Computed values

r2SCAN+rVV10 predicts that a Cl atom (bonded to 3 Ir of the surface; one of 2 alike) of reacted Cl2 (split into 2 × Cl (on Ir)) on bare Ir(111) (coverage 0.98 per nm²) (remark: other products may be lower) has a shortest bond length Cl-Ir (to the surface) of 2.48 Å, a longest bond length Cl-Ir (to the surface) of 2.49 Å and a height above the adsorbate-free surface's top heavy atom of 1.9 Å.